Simulation summary

* RhAu4 intermetallic [Immm, #71]: r2SCAN mean density of states in a window of roughly ±0.2 eV centred on E_F 0.774 states/eV per atom
* Sc2AuSi3 [P-6m2]: r2SCAN (remark: doubtful: it relaxed to a cell whose proportions differ from the given one's by over 8%) mean density of states in a window of roughly ±0.2 eV centred on E_F 0.415 states/eV per atom